With LAK, we obtain for ZrTa3Nb4N8 in P3m1 ((0001) biaxial strain, ε_∥ = +1%, ε_⊥ = 0) a mean density of states in a window of roughly ±0.4 eV centred on E_F of 0.223 states/eV per atom. With DFT (LDA), we obtain for VTi3Si8 in Amm2 a mean density of states in a window of roughly ±0.4 eV centred on E_F of 0.411 states/eV per atom. Calculations on TiNbN2 in P321 with DFT-PBEsol yield a mean density of states in a window of roughly ±0.4 eV centred on E_F of 0.406 states/eV per atom. Calculations on Hf2ZrNbO8 in Amm2 (strained +3% in shear between [001] and [010]) with vdW-DF-cx (remark: doubtful) yield a mean density of states in a window of roughly ±0.4 eV centred on E_F of 0.302 states/eV per atom. Calculations on Ga2NAs in Pm with DFT (LDA) yield a mean density of states in a window of roughly ±0.4 eV centred on E_F of 0.096 states/eV per atom. Calculations on Cu2NiSe3 in P-6m2 (at a pressure of 6 GPa) with rVV10 (remark: doubtful) yield a mean density of states in a window of roughly ±0.4 eV centred on E_F of 0.626 states/eV per atom and a spin polarization near the Fermi level of -10.29 %. Calculations on ZrMo2ReS8 in P3m1 ((0001) biaxial strain, ε = +1.2%) with PBE+D3(BJ) (remark: doubtful) yield a mean density of states in a window of roughly ±0.4 eV centred on E_F of 0.280 states/eV per atom. Calculations on HfV2TiO8 in Cmm2 with PW91 yield a mean density of states in a window of roughly ±0.4 eV centred on E_F of 0.368 states/eV per atom, a spin polarization near the Fermi level of 93.37 % and a highest spin moment of any atom of 0.991 Bohr magnetons. Calculations on Ru3IrO8 in Cmmm (-1% biaxial strain in the (010) plane) with WC yield a mean density of states in a window of roughly ±0.4 eV centred on E_F of 0.544 states/eV per atom. With DFT (r2SCAN), we obtain for Zr8Mo4CN3 in P-3m1 (at a pressure of 8 GPa) a mean density of states in a window of roughly ±0.4 eV centred on E_F of 0.863 states/eV per atom. With r2SCAN+rVV10, we obtain for WSn3Se3Te5 in P3m1 a mean density of states in a window of roughly ±0.4 eV centred on E_F of 0.484 states/eV per atom. Calculations on In6N5P in P3m1 with AM05 yield a mean density of states in a window of roughly ±0.4 eV centred on E_F of 0.064 states/eV per atom. Calculations on Sn7Se6Te in C2/m (in the Ge7Se6Te lattice) with DFT-PBEsol yield a mean density of states in a window of roughly ±0.4 eV centred on E_F of 0.165 states/eV per atom. Calculations on HfMoN2 in P-3m1 (P-3m1 ordering, 25% unlike pairs) with WC yield a mean density of states in a window of roughly ±0.4 eV centred on E_F of 0.393 states/eV per atom. Calculations on HfCo6Ge6 in P6/mmm (+2.4% biaxial strain in the (0001) plane) with DFT-PBE yield a mean density of states in a window of roughly ±0.4 eV centred on E_F of 0.707 states/eV per atom. Calculations on CoAl5 in R-3c with DFT (r2SCAN) yield a mean density of states in a window of roughly ±0.4 eV centred on E_F of 0.526 states/eV per atom. With DFT-PBE, we obtain for NaBTe2 in Amm2 a mean density of states in a window of roughly ±0.4 eV centred on E_F of 0.268 states/eV per atom and a highest zone-center phonon frequency of the computed cell of 680.0 1/cm. Calculations on HfTi3Se5O3 in Pmm2 with DFT-PBEsol yield a mean density of states in a window of roughly ±0.4 eV centred on E_F of 0.270 states/eV per atom. With DFT (LDA), we obtain for Hf4ZrTa5Si6 in P3 a mean density of states in a window of roughly ±0.4 eV centred on E_F of 0.678 states/eV per atom. Calculations on ZrWB4 in P-6m2 with vdW-DF-C09 yield a mean density of states in a window of roughly ±0.4 eV centred on E_F of 0.190 states/eV per atom. Calculations on Ta5MoC6 in C2/m (strained +5.4% in shear between [010] and [001]) with DFT-PBEsol yield a mean density of states in a window of roughly ±0.4 eV centred on E_F of 0.347 states/eV per atom, a strain energy E_s of 22.06 meV/atom and a shearing stress (τ) of 12.01 GPa. With RPBE+U, we obtain for Nb2WMoO8 in C2/m a mean density of states in a window of roughly ±0.4 eV centred on E_F of 0.318 states/eV per atom, a spin polarization near the Fermi level of -40.78 % and a highest spin moment of any atom of 2.283 Bohr magnetons. Calculations on Ru3IrCo3 in P3m1 (-2% uniaxial strain along [0001]) with DFT-PBE yield a mean density of states in a window of roughly ±0.4 eV centred on E_F of 1.115 states/eV per atom, a spin polarization near the Fermi level of -13.79 %, a highest spin moment of any atom of 1.707 Bohr magnetons, a strain energy E_s of 6.560 meV/atom and an axial stress under uniaxial loading (tensile positive) of -7.987 GPa. With DFT (LDA), we obtain for Hf2Ag in Cmmm a mean density of states in a window of roughly ±0.4 eV centred on E_F of 1.169 states/eV per atom.